First-principles data

monoclinic H1 Mn1 O2 (space group P2₁/c, #14), +3% uniaxial strain along [100] / LDA / density of states N(E) averaged over approximately EF ± 0.4 eV: 0.433 states/eV per atom / spin polarisation in the vicinity of the Fermi level: -90.16 % / largest atomic spin magnetic moment: 1.875 μ_B / ΔE vs. the undeformed cell: 6.410 meV atom⁻¹ / tension-positive uniaxial stress: 10.35 GPa
tetragonal Ba3 O9 Sn2 Zr1 (space group P4/mmm, #123) / GGA-PBE / harmonic mean of the directional hole effective masses: 1.542 m₀
WMoTe4 (space group Cm), at 3 GPa / r2SCAN+D3(BJ) / volume: 24.0 Å³ per atom
trigonal Au1 In1 Se2 (space group P3m1, #156) / LDA / density of states N(E) averaged over approximately EF ± 0.2 eV: 0.189 states/eV per atom
tetragonal Cd1 K1 Sb1 (space group P4/nmm, #129), +0.75% uniaxial strain along [110] / GGA-PBEsol (remark: without LO-TO splitting) / highest optical phonon frequency at Γ: 143 1/cm
rhombohedral ordered PtGe₀.₂₅Si₀.₇₅ (space group R3m, #160) / LDA / volume: 14.8 Å³ per atom
Ruddlesden-Popper Sr₂SnO₄ (space group I4/mmm, #139), +1% biaxial strain in the (001) plane / CHGNet 0.3.0 (machine-learned potential) / ΔE vs. the undeformed cell: 1.514 meV atom⁻¹ / ⟨σ∥⟩ (tension positive): 1.507 GPa
orthorhombic Nb1 O6 Pb2 Sc1 (space group Amm2, #38) / GGA-PBEsol / bulk modulus B: 109 GPa
monoclinic Co7 Cu1 Ta4 (space group C2/m, #12), +0.5% biaxial strain in the (100) plane / EAM (force field) / ΔE vs. the undeformed cell: 0.629 meV atom⁻¹ / ⟨σ∥⟩ (tension positive): 1.517 GPa
rhombohedral Sc4 Se1 Te2 (space group R-3m, #166), -2% biaxial strain in the (0001) plane / PET-OMAD-S (machine-learned potential) / volume: 22.9 Å³ per atom
CsCl-type GdAg (space group Pm-3m, #221) / PW91 / magnetic moment: 3.58 μ_B/atom
trigonal Se, +2.4% biaxial strain in the (11-20) plane / PBE+D3 / ΔE vs. the undeformed cell: 4.712 meV atom⁻¹ / ⟨σ∥⟩ (tension positive): 1.420 GPa